Task: estimate the DFT (r2SCAN) result for rhombohedral Rh<sub>3</sub>Al<sub>3</sub>Si (rhodium aluminum silicide) (space group R-3m).
Answer: bulk modulus 186 GPa

Task: estimate the EAM (force field) result for orthorhombic intermetallic CoCuAl (space group Imma).
Answer: bulk modulus 120 GPa